Simulation summary

At the DFT (r2SCAN) level, Na2Mn2TiSe6 (space group C2/m) shows an average spin moment ms per Mn site including the moments it induces of 4 μ_B. At the r²SCAN shifted to the HSE06 gap level, SrAg2S2 (space group P-3m1) shows a calculated absorption edge offset above Eg of 0.05 eV, a photon energy at which the direct absorption coefficient reaches 10 μm⁻¹ of 3.43 eV, a direct absorption coefficient at 589 nm of 3.6 per μm and a limiting efficiency of a 0.5-micrometre-thick solar cell based on the direct absorption spectrum of 24.0 %. According to r²SCAN shifted to the HSE06 gap, Zr2PdPtSn2 (space group Pm) has a calculated absorption edge offset above Eg of 0.76 eV, a photon energy at which the direct absorption coefficient reaches 10 μm⁻¹ of 1.88 eV, a direct absorption coefficient at 589 nm of 29 per μm and a limiting efficiency of a 0.5-micrometre-thick solar cell based on the direct absorption spectrum of 13.8 %. According to DFT (r2SCAN), Hf2Rh2In (space group P4/mbm) has an avg. Bader charge (Hf) of 1.64 e, an avg. Bader charge (Rh) of -1.56 e and an avg. Bader charge (In) of -0.16 e.